Computed values

Q: What does PBEsol give for tetragonal Ag4Mg2InGa (space group P4/mmm)?
A: The mean density of states in a window of roughly ±0.2 eV centred on EF is 0.204 states/eV per atom, the Voigt–Reuss–Hill shear modulus is 27.12 GPa, the VRH Young's modulus is 73.54 GPa, the Hill-averaged Poisson ratio is 0.356, the aggregate compressional wave velocity VP is 3.920 km/s and the speed of sound (shear waves, polycrystal) is 1.854 km/s.

Task: estimate the MS-PBEl result for tetragonal Ta2Ir (space group I4/mcm).
Answer: mean density of states in a window of roughly ±0.2 eV centred on EF 0.858 states/eV per atom

Task: estimate the rMS-RPBEl result for rhombohedral Ta4W (space group R-3m).
Answer: mean density of states in a window of roughly ±0.2 eV centred on EF 1.034 states/eV per atom

Task: estimate the vdW-DF-cx result for tetragonal Ti2RuB2 (space group P4/mbm).
Answer: mean density of states in a window of roughly ±0.2 eV centred on EF 0.211 states/eV per atom

Task: estimate the r²SCAN result for MnP-type NiSi (space group Pnma) (+2% biaxial strain in the (100) plane).
Answer: mean density of states in a window of roughly ±0.2 eV centred on EF 0.260 states/eV per atom and ⟨σ∥⟩ (tension positive) 5.372 GPa

Task: estimate the r²SCAN result for tetragonal Hf3Zn2In (space group P4/mmm) (-0.5% uniaxial strain along [001]).
Answer: mean density of states in a window of roughly ±0.2 eV centred on EF 0.741 states/eV per atom, E_strained − E_unstrained 0.178 meV atom⁻¹ and uniaxial stress (tension positive) -0.322 GPa

Task: estimate the vdW-DF-cx result for monoclinic V2Fe (space group C2/c) (on the lattice of Mn2Fe).
Answer: mean density of states in a window of roughly ±0.2 eV centred on EF 1.305 states/eV per atom

Q: What does PBEsol give for trigonal La3Sb2S (space group P-3m1)?
A: The mean density of states in a window of roughly ±0.2 eV centred on EF is 0.372 states/eV per atom, the Voigt–Reuss–Hill shear modulus is 35.25 GPa, the VRH Young's modulus is 89.62 GPa, the elastic constant C11 is 109.7 GPa, the elastic constant C12 is 35.84 GPa and the elastic constant C13 is 51.51 GPa.

Q: What does r²SCAN give for Ga2AlAsSb2 (space group I-4m2) (-3% uniaxial strain along [110], other dimensions held)?
A: The mean density of states in a window of roughly ±0.2 eV centred on EF is 0.346 states/eV per atom.

Q: What does r²SCAN give for rhombohedral BaAl2As2 (space group R-3m)?
A: The mean density of states in a window of roughly ±0.2 eV centred on EF is 0.062 states/eV per atom.

Task: estimate the LDA result for NiAs-type PtSn (space group P63/mmc) (-1.5% biaxial strain in the (0001) plane).
Answer: mean density of states in a window of roughly ±0.2 eV centred on EF 0.384 states/eV per atom and Fermi velocity averaged over the Fermi surface 9.208 10⁵ m/s

Q: What does vdW-DF-cx give for tetragonal Cd2SnSiAs4 (space group I-42m) (+1.2% uniaxial strain along [100])?
A: The mean density of states in a window of roughly ±0.2 eV centred on EF is 0.118 states/eV per atom.

Q: What does HSE06 give for hexagonal Ni2Ge (space group P6_3/mmc) (+1% biaxial strain in the (11-20) plane)?
A: The mean density of states in a window of roughly ±0.2 eV centred on EF is 0.415 states/eV per atom, the E_strained − E_unstrained is 1.473 meV atom⁻¹ and the ⟨σ∥⟩ (tension positive) is 2.080 GPa.

Task: estimate the HSE06 result for cubic Cr2Co (space group Fd-3m) (-1% biaxial strain in the (111) plane) (remark: doubtful: the average over energy may be far from the value at the Fermi level itself, and can even change the other way).
Answer: mean density of states in a window of roughly ±0.2 eV centred on EF 0.474 states/eV per atom

Task: estimate the OFR2 result for rhombohedral Lu2AsTe (space group R-3m).
Answer: mean density of states in a window of roughly ±0.2 eV centred on EF 0.346 states/eV per atom and Fermi velocity averaged over the Fermi surface 6.498 10⁵ m/s

Q: What does LDA give for hexagonal LaIr3Cu2 (space group P6/mmm)?
A: The mean density of states in a window of roughly ±0.2 eV centred on EF is 0.805 states/eV per atom.

Task: estimate the r²SCAN result for tetragonal Fe4Ir (space group I4/m) (+3% uniaxial strain along [110]).
Answer: mean density of states in a window of roughly ±0.2 eV centred on EF 0.493 states/eV per atom, spin polarization P close to the Fermi level -19.96 %, largest local magnetic moment (spin contribution) 2.964 μ_B, E_strained − E_unstrained 5.508 meV atom⁻¹ and uniaxial stress (tension positive) 4.617 GPa

Task: estimate the r²SCAN+D3(BJ)+SOC result for Ta4Mo3 (space group R-3m) (on the lattice of V4Mo3).
Answer: mean density of states in a window of roughly ±0.2 eV centred on EF 0.453 states/eV per atom

Q: What does AM05 give for tetragonal TiAl3 (space group P4/mmm)?
A: The mean density of states in a window of roughly ±0.2 eV centred on EF is 0.774 states/eV per atom and the Fermi velocity averaged over the Fermi surface is 3.904 10⁵ m/s.

Q: What does TM give for orthorhombic LaPdIn2Si (space group Imm2)?
A: The mean density of states in a window of roughly ±0.2 eV centred on EF is 0.261 states/eV per atom.

Task: estimate the OFR2 result for rhombohedral MgFeF6 (space group R-3) (+2.4% biaxial strain in the (0001) plane, other dimensions held).
Answer: mean density of states in a window of roughly ±0.2 eV centred on EF 0.573 states/eV per atom, spin polarization P close to the Fermi level 100 % and largest local magnetic moment (spin contribution) 3.288 μ_B

Q: What does HSE06 give for CaCo2SiSb (space group I4mm) (-2.4% biaxial strain in the (001) plane)?
A: The mean density of states in a window of roughly ±0.2 eV centred on EF is 0.238 states/eV per atom, the E_strained − E_unstrained is 12.55 meV atom⁻¹ and the ⟨σ∥⟩ (tension positive) is -5.225 GPa.

Task: estimate the vdW-DF-cx result for Co2PtPdSi2 (space group P4mm).
Answer: mean density of states in a window of roughly ±0.2 eV centred on EF 0.775 states/eV per atom

Q: What does r²SCAN give for orthorhombic BaSbAs (space group Amm2) (remark: doubtful)?
A: The mean density of states in a window of roughly ±0.2 eV centred on EF is 0.271 states/eV per atom.

Q: What does r²SCAN give for MgAu3 (space group I4/mmm) (on the lattice of TiAu3)?
A: The mean density of states in a window of roughly ±0.2 eV centred on EF is 0.267 states/eV per atom, the Fermi velocity averaged over the Fermi surface is 13.18 10⁵ m/s, the isotropically averaged Drude plasma energy is 8.517 eV, the Drude plasma frequency for light polarized in the basal plane is 8.446 eV, the ωp ∥ c is 8.658 eV and the directionally averaged resistivity–mean free path product is 9.131 10⁻¹⁶ Ω m².

Q: What does r²SCAN give for tetragonal VRu2Zn (space group P4/mmm)?
A: The mean density of states in a window of roughly ±0.2 eV centred on EF is 0.647 states/eV per atom and the Fermi velocity averaged over the Fermi surface is 3.689 10⁵ m/s.

Task: estimate the r²SCAN+SOC result for TaMoZnPt (space group Pmmm).
Answer: mean density of states in a window of roughly ±0.2 eV centred on EF 0.716 states/eV per atom and Fermi velocity averaged over the Fermi surface 3.838 10⁵ m/s

Q: What does LDA give for rhombohedral FeAlH6 (space group R-3)?
A: The mean density of states in a window of roughly ±0.2 eV centred on EF is 0.546 states/eV per atom, the spin polarization P close to the Fermi level is -100 % and the largest local magnetic moment (spin contribution) is 0.817 μ_B.

Task: estimate the r²SCAN+rVV10 result for cubic ZrV4W (space group F-43m) (at 3 GPa).
Answer: mean density of states in a window of roughly ±0.2 eV centred on EF 1.395 states/eV per atom

Task: estimate the r²SCAN result for tetragonal Fr2WOCl5 (space group I4mm) (at 8 GPa).
Answer: mean density of states in a window of roughly ±0.2 eV centred on EF 0.351 states/eV per atom

Task: estimate the LDA+SOC result for trigonal LaGa3Al2 (space group P-3m1).
Answer: mean density of states in a window of roughly ±0.2 eV centred on EF 0.329 states/eV per atom

Q: What does r²SCAN+SOC give for epsilon1-Cu3Ge (space group Pmmn) (+1.5% biaxial strain in the (001) plane)?
A: The mean density of states in a window of roughly ±0.2 eV centred on EF is 0.254 states/eV per atom and the ⟨σ∥⟩ (tension positive) is 2.619 GPa.